- Ca3Si8P14 [P21/c]: r2SCAN ν of the strongest IR band 488 cm-1, integrated intensity of the strongest infrared absorption band 821 km/mol, infrared intensity sum 8435 km/mol, highest LO frequency of the IR-active modes 525 cm-1
- Y2HfS5 [Pnma]: r2SCAN constant-volume temperature coefficient of the bandgap at room temperature -0.35 meV/K, fixed-lattice el-ph contribution to ΔEg(ZPR) -106 meV, phonon-induced band gap shift at room temperature (fixed lattice, including zero-point motion) -169 meV